Task: estimate the r²SCAN result for La$_3$Ag$_7$Si$_4$ (C2/m, monoclinic).
Answer: permittivity at 633 nm (ε1) 0.80 and permittivity at 633 nm (ε2) 21

Task: estimate the r2SCAN+rVV10 result for Y$_4$ZrSb$_5$ (I4/mmm, tetragonal).
Answer: permittivity at 633 nm (ε1) 7.8 and permittivity at 633 nm (ε2) 11